When sulfur at the silicon position (SSi) in 4H-SiC [#186] (4H polytype, charge -1, spin 1/2, on the quasi-cubic site of Si, about Cs symmetry, nucleus: Si with 4 C at 1.88 to 1.89 Å, 3.47 Å from the atom with the most spin, mean of 2 alike) is calculated with DFT-HSE06 (remark: rough, as it's sensitive to the k-mesh; the isotropic part lacks core polarization), the ²⁹Si a_iso is -11.6 MHz and the axial component b of the ²⁹Si hyperfine tensor (A∥ = a + 2b) is -0.20 MHz.
When chlorine on a lattice site (ClSi) in diamond cubic Si [#227] (charge 0, spin 1/2, about C1 symmetry, nucleus: Si with 4 Si at 2.35 to 2.36 Å, 6.81 Å from the atom with the most spin) is calculated with PBEsol on HSE06 geometries (remark: may be spin-contaminated; rough, as it's sensitive to the k-mesh; the isotropic part lacks core polarization), the ²⁹Si a_iso is 2.84 MHz and the axial component b of the ²⁹Si hyperfine tensor (A∥ = a + 2b) is 0.29 MHz.